First-principles data

## an N dangling bond (backed by two Ga and one Al) near the interface of Si3N4 on the polar faces of Al0.25Ga0.75N, 1.0 Å into the Al0.25Ga0.75N from interface 2, the N face, (000-1), of Al0.25Ga0.75N against Si3N4
DFT-r2SCAN results
remark: one site in one model; a metastable level in HSE06; the defect moves or rebonds away from this site; a nearby site is lower; a lower state of another sort isn't counted; the same calculation in HSE06 failed its lab check on Si and SiC
Et − Ev (0/-1), Al0.25Ga0.75N: 0.63 eV